Computed values

Compound  Space group  Theory  Remark  Maximum zone-center phonon frequency (no LO-TO splitting) [1/cm]
ordered HgS₀.₅Se₀.₅  P6₃mc  Stillinger-Weber (force field)  without LO-TO splitting  339
Fe4Ni  I4/m  PET-OMat-S (machine-learned potential)  without LO-TO splitting  286
SnHfS₂Se₂  Pm  PET-OMat-S+D3(BJ) (machine-learned potential)  without LO-TO splitting  301
Al₃NiRhIr  P4mm  PET-OMat-S (machine-learned potential)  without LO-TO splitting  393
BiSbSeTe₂  Cm  PET-OMat-S (machine-learned potential)  without LO-TO splitting  172
In₂AuNi₂  P3m1  PBEsol  without LO-TO splitting  236
ordered Mg₀.₂₅Cd₀.₇₅S₀.₅Se₀.₅  Cm  PET-OMat-S (machine-learned potential)  without LO-TO splitting  292
SnLiNa₂  P6₃/mmc  PBE  without LO-TO splitting  286
In2CTe  R3m  PBE  without LO-TO splitting  476
InCuTe₂  C2/m  PET-OMAD-S (machine-learned potential)  without LO-TO splitting  138
Al₄MoTi  P2/m  PET-OMat-S (machine-learned potential)  without LO-TO splitting  363
AuCu2Al  Pmmm  vdW-DF2  doubtful: it relaxed to a cell whose proportions differ from the given one's by over 8%; without LO-TO splitting  247
Nb₃ZrC₂N₂  P3m1  PBEsol  without LO-TO splitting  717
HfTiSi4  Amm2  MACE-MPA-0 (machine-learned potential)  without LO-TO splitting  408
ordered NaCl₀.₆I₀.₄  C2/m  PET-OMat-S (machine-learned potential)  without LO-TO splitting  188
Al2AsSb  R3m  LDA  without LO-TO splitting  362
Na₃I₂Br  P6̄m2  PET-OMat-S (machine-learned potential)  without LO-TO splitting  188
NiPtRu₂  Cm  MACE-MPA-0 (machine-learned potential)  without LO-TO splitting  198
NbMnAs₂  P3̄m1  MACE-MPA-0 (machine-learned potential)  without LO-TO splitting  236
Ni₂Fe₅  C2/m  PET-OMat-S (machine-learned potential)  without LO-TO splitting  303
Sn2ZnO3  P21/m  r2SCAN+D3(BJ)  without LO-TO splitting  574
ordered Cd₀.₄Hg₀.₆Se₀.₄Te₀.₆  Imm2  PBEsol  without LO-TO splitting  170
ordered Ga₀.₂Al₀.₈P₀.₈As₀.₂  Cm  MACE-MPA-0 (machine-learned potential)  without LO-TO splitting  425
RuHfSr₂O₆  I4/m  SevenNet-l3i5 (machine-learned potential)  without LO-TO splitting  784